{"formula": "InGaZnO4 (amorphous, quench rate = 270 K/ps)", "case": "Zn atom (bonded to 4 O at 1.95 to 2.02 Å), sample 7, generated by quenching, no defect introduced", "xc": "r²SCAN with semicore states", "remark": "such values missed their lab check; a learned potential made the glass", "quadrupole coupling C_Q of ⁶⁷Zn [MHz]": 11.2}
{"formula": "In-Ga-Zn oxide (amorphous, 4:2:3 metal atomic ratio)", "case": "Zn atom (bonded to 4 O; 2.80 Å from the defect) at interstitial H (charge +1; as a hydroxyl; nearest metals Zn at 2.4 Å, Zn at 2.5 Å, Ga at 2.6 Å, In at 2.7 Å and In at 2.8 Å)", "xc": "DFT (r2SCAN)", "remark": "such values missed their lab check; a learned potential made the glass", "quadrupole coupling C_Q of ⁶⁷Zn [MHz]": 13.5, "field-gradient asymmetry η": 0.68}
{"formula": "amorphous In-Ga-Zn oxide (In:Ga:Zn = 1:3:2)", "case": "Zn atom (bonded to 4 O; to 5 O without the defect; 3.65 Å from the defect) at an O vacancy (charge 0; the missing O was bonded to 2 Ga and 1 Zn; nearest metals Ga at 1.5 Å, Ga at 1.8 Å, Zn at 2.7 Å, Ga at 3.4 Å and Zn at 3.5 Å)", "xc": "HSE06 on r²SCAN geometries", "remark": "such values missed their lab check; a learned potential made the glass", "quadrupole coupling C_Q of ⁶⁷Zn [MHz]": 14.4}
{"formula": "In-Ga-Zn oxide (amorphous, 1:1:2 metal atomic ratio)", "case": "Zn atom (bonded to 3 O; 2.95 Å from the defect) at interstitial H (charge +1; as a hydroxyl; nearest metals Zn at 2.4 Å, Zn at 2.6 Å, Zn at 2.9 Å, In at 2.9 Å and In at 3.4 Å)", "xc": "DFT (r2SCAN)", "remark": "such values missed their lab check; a learned potential made the glass", "quadrupole coupling C_Q of ⁶⁷Zn [MHz]": 51.9, "field-gradient asymmetry η": 0.83}
{"formula": "In-Ga-Zn oxide (amorphous, 3:2:1 metal atomic ratio)", "case": "Zn atom (bonded to 4 O at 2.03 to 2.11 Å), sample 2, generated by quenching, no defect introduced", "xc": "r²SCAN with semicore states", "remark": "such values missed their lab check; a learned potential made the glass", "quadrupole coupling C_Q of ⁶⁷Zn [MHz]": 15.6}
{"formula": "amorphous In-Ga-Zn oxide (In:Ga:Zn = 1:2:1)", "case": "Zn atom (bonded to 4 O at 1.85 to 2.05 Å), defect-free, quenched sample 4", "xc": "DFT (r2SCAN)", "remark": "such values missed their lab check; a learned potential made the glass; the sign means little, as η is near 1", "quadrupole coupling C_Q of ⁶⁷Zn [MHz]": 22.9, "field-gradient asymmetry η": 0.96}
{"formula": "In-Ga-Zn oxide (amorphous, 3:1:1 metal atomic ratio)", "case": "Zn atom (bonded to 4 O; 2.52 Å from the defect) at interstitial H (charge -1; as a hydroxyl; nearest metals Zn at 2.3 Å, Zn at 2.5 Å, In at 2.5 Å, In at 2.8 Å and Ga at 3.0 Å)", "xc": "HSE06 on r²SCAN geometries", "remark": "such values missed their lab check; a learned potential made the glass; metals trap two of the electrons, and in HSE06 such forms are almost never as stable as charge +1; includes a lasting rearrangement of the glass", "quadrupole coupling C_Q of ⁶⁷Zn [MHz]": 29.4}
{"formula": "In-Ga-Zn oxide (amorphous, 3:1:2 metal atomic ratio)", "case": "Zn atom (bonded to 5 O; 3.65 Å from the defect) at an O vacancy (charge +2; the missing O was bonded to 1 In and 2 Zn; nearest metals Zn at 2.2 Å, In at 2.6 Å, Zn at 2.9 Å, Zn at 3.2 Å and In at 3.2 Å)", "xc": "LAK on r²SCAN geometries", "remark": "such values missed their lab check; a learned potential made the glass; the sign means little, as η is near 1", "quadrupole coupling C_Q of ⁶⁷Zn [MHz]": -30.7}
{"formula": "amorphous In-Ga-Zn oxide (In:Ga:Zn = 2:1:2)", "case": "Zn atom (bonded to 5 O; 2.63 Å from the defect) at interstitial H (charge -1; as a hydroxyl; nearest metals Zn at 2.5 Å, In at 2.6 Å, Ga at 2.6 Å, Zn at 2.6 Å and Zn at 2.7 Å)", "xc": "LAK on r²SCAN geometries", "remark": "such values missed their lab check; a learned potential made the glass; it may ionize in a larger cell; metals trap two of the electrons, and in HSE06 such forms are almost never as stable as charge +1; the sign means little, as η is near 1", "quadrupole coupling C_Q of ⁶⁷Zn [MHz]": 18.3}
{"formula": "amorphous In-Ga-Zn oxide (In:Ga:Zn = 2:1:1)", "case": "Zn atom (bonded to 4 O; 3.08 Å from the defect) at an O vacancy (charge +2; the missing O was bonded to 1 In and 2 Ga; nearest metals In at 2.0 Å, Ga at 2.6 Å, Ga at 2.7 Å, Zn at 3.1 Å and Zn at 3.3 Å)", "xc": "DFT (r2SCAN)", "remark": "such values missed their lab check; a learned potential made the glass", "quadrupole coupling C_Q of ⁶⁷Zn [MHz]": 22.5, "field-gradient asymmetry η": 0.82}
{"formula": "In-Ga-Zn oxide (amorphous, 1:1:4 metal atomic ratio)", "case": "Zn atom (bonded to 4 O at 1.98 to 2.08 Å), sample 1, generated by quenching, no defect introduced", "xc": "LAK on r²SCAN geometries", "remark": "such values missed their lab check; a learned potential made the glass", "quadrupole coupling C_Q of ⁶⁷Zn [MHz]": 37.0}
{"formula": "In-Ga-Zn oxide (amorphous, 2:3:1 metal atomic ratio)", "case": "Zn atom (bonded to 4 O at 1.92 to 2.06 Å), sample 1, generated by quenching, no defect introduced", "xc": "HSE06 on r²SCAN geometries", "remark": "such values missed their lab check; a learned potential made the glass", "quadrupole coupling C_Q of ⁶⁷Zn [MHz]": -19.0}
{"formula": "In-Ga-Zn oxide (amorphous, 5:1:6 metal atomic ratio)", "case": "Zn atom (bonded to 5 O; 3.98 Å from the defect) at an O vacancy (charge +2; the missing O was bonded to 2 In and 2 Zn; nearest metals Zn at 2.3 Å, In at 2.4 Å, Zn at 2.5 Å, In at 2.6 Å and Zn at 3.0 Å)", "xc": "DFT (r2SCAN)", "remark": "such values missed their lab check; a learned potential made the glass", "quadrupole coupling C_Q of ⁶⁷Zn [MHz]": -17.3, "field-gradient asymmetry η": 0.29}
{"formula": "amorphous oxide of Ga and Zn in the atomic ratio 1:2", "case": "Zn atom (bonded to 4 O; 2.42 Å from the defect) at interstitial H (charge +1; as a hydroxyl; nearest metals Ga at 2.4 Å, Zn at 2.4 Å, Zn at 2.4 Å, Zn at 2.7 Å and Zn at 2.9 Å)", "xc": "HSE06 on r²SCAN geometries", "remark": "such values missed their lab check; a learned potential made the glass; includes a lasting rearrangement of the glass", "quadrupole coupling C_Q of ⁶⁷Zn [MHz]": -12.7}
{"formula": "amorphous oxide of In and Zn in the atomic ratio 1:2", "case": "Zn atom (neighbours O at 1.95, 2.00 and 2.06 Å; H at 1.60 Å; nearest metal Zn at 2.71 Å; 1.6 Å from the defect) at an O vacancy holding one H (charge -1; as H on metal; the missing O was bonded to 1 In and 3 Zn; nearest metals In at 1.9 Å, Zn at 1.9 Å, Zn at 2.3 Å, Zn at 2.4 Å and Zn at 3.6 Å)", "xc": "DFT (r2SCAN)", "remark": "such values missed their lab check; a learned potential made the glass; it may ionize in a larger cell; metals trap two of the electrons, and in HSE06 such forms are almost never as stable as charge +1", "quadrupole coupling C_Q of ⁶⁷Zn [MHz]": 21.9, "field-gradient asymmetry η": 0.66}
{"formula": "In-Ga-Zn oxide (amorphous, 1:3:6 metal atomic ratio)", "case": "Zn atom (bonded to 4 O; to 5 O without the defect; 3.60 Å from the defect) at interstitial H (charge -1; as a hydroxyl; nearest metals Zn at 2.4 Å, Zn at 2.7 Å, In at 2.7 Å, In at 2.7 Å and In at 2.8 Å)", "xc": "HSE06 on r²SCAN geometries", "remark": "such values missed their lab check; a learned potential made the glass; metals trap two of the electrons, and in HSE06 such forms are almost never as stable as charge +1; includes a lasting rearrangement of the glass", "quadrupole coupling C_Q of ⁶⁷Zn [MHz]": 55.2}
{"formula": "amorphous Ga-Zn oxide (Ga:Zn = 1:1)", "case": "Zn atom (bonded to 4 O; 2.62 Å from the defect) at interstitial H (charge -1; as H on metal; nearest metals Zn at 1.6 Å, Ga at 2.6 Å, Zn at 2.6 Å, Zn at 3.0 Å and Ga at 3.1 Å)", "xc": "HSE06 on r²SCAN geometries", "remark": "such values missed their lab check; a learned potential made the glass; usually not the lowest form at this charge", "quadrupole coupling C_Q of ⁶⁷Zn [MHz]": 14.7}
{"formula": "amorphous In-Ga-Zn oxide (In:Ga:Zn = 4:1:1)", "case": "Zn atom (bonded to 4 O at 1.92 to 2.04 Å), defect-free, quenched sample 4", "xc": "DFT (r2SCAN)", "remark": "such values missed their lab check; a learned potential made the glass", "quadrupole coupling C_Q of ⁶⁷Zn [MHz]": 23.7, "field-gradient asymmetry η": 0.42}